* NaTlFe2S4 (Cm): r2SCAN (remark: not the ground state; doubtful: the cell and its end members may not have kept one structure) excess enthalpy over a mechanical mixture of C2/m TlFeS2 and C2/m NaFeS2 26.73 meV atom⁻¹